DFT results

## Sc6ZrS8 [Fm-3m, #225], neutral S_i, 30-atom cell, chemical potentials of the pure elements
MS0 results
remark: doubtful: it includes the strain energy of another functional's geometry
defect formation enthalpy ΔHf: 2.4 eV

## elpasolite Cs2NaBiF6, neutral H_i, 30-atom cell, chemical potentials of the pure elements
DFT-PBEsol results
defect formation enthalpy ΔHf: 2.1 eV

## ZrRuIrAl [F-43m, #216], neutral Zr_Ru, 32-atom cell, chemical potentials of the pure elements
SevenNet-l3i5 (machine-learned potential) results
defect formation enthalpy ΔHf: 1.6 eV

## Ag3AsSe4 [P-43m, #215], neutral Ag_Se, 32-atom cell, chemical potentials of the pure elements
r2SCAN-L results
remark: doubtful: it includes the strain energy of another functional's geometry
defect formation enthalpy ΔHf: 0.8 eV

## Sn4Ge4SeTe7 [P1], neutral Se-on-Te antisite (site 3 of 7), 32-atom cell, from the pure elements
DFT-PBEsol results
defect formation enthalpy ΔHf: -0.2 eV

## ordered Sn0.5Ge0.5 [R3m, #160], neutral Ge_i, Sn-rich limit, 32-atom supercell
SOGGA results
remark: doubtful: it includes the strain energy of another functional's geometry
defect formation enthalpy ΔHf: 1.7 eV

## LaAu3In4 [P4/mmm, #123], neutral In_i, 32-atom cell, chemical potentials of the pure elements
optPBE-vdW results
remark: doubtful: it includes the strain energy of another functional's geometry
defect formation enthalpy ΔHf: 1.8 eV

## Y2Pd6B [P4/mmm], neutral Pd vacancy (14-fold site), 36-atom cell, from the pure elements
SevenNet-l3i5 (machine-learned potential) results
defect formation enthalpy ΔHf: 0.8 eV